First-principles data

## Sc6N (space group P-31m)
DFT (r2SCAN) results
maximum local magnetic moment: 0.25 Bohr magnetons
volume magnetization μ_0M: 0.00 T
magnitude of the spin polarisation of the Fermi-level density of states: 0.00 %
magnetic energy difference ΔE = E_other − E_FM (lowest-energy other order): -5.8 meV per magnetic atom

## strontium metatantalate (space group P4/m)
DFT (r2SCAN) results
total magnetic moment per atom: 0.00 Bohr magnetons per atom

## OsPt3Sb3As3Te2 (space group R3)
r2SCAN+rVV10 results
ΔE_f: -0.34 eV atom⁻¹

## AlSiCN (space group Pmc21), carriers: holes
HSE06 with spin-orbit coupling where it matters, at 300 K results
density of states effective mass of holes calculated with the HSE06 hybrid functional: 1.22 m_0